{"compound": "the 180° domain wall on (21-30) in wurtzite Al0.630Sc0.370N", "system": "an IDB* with a kink every 2½ cells, whose step moves those kinks, one random arrangement of 216 sites", "method": "r2SCAN+rVV10", "remark": "not checked against measurements", "wall energy [mJ/m²]": 199}
{"compound": "the 180° domain wall on (11-20) in wurtzite InN", "system": "the armchair inversion boundary, at +4% biaxial strain across the polar axis", "method": "r²SCAN", "remark": "not checked against measurements; one structure has almost no gap", "wall energy [mJ/m²]": 184.8, "barrier for the whole wall to move one step [mJ/m²]": 124.1}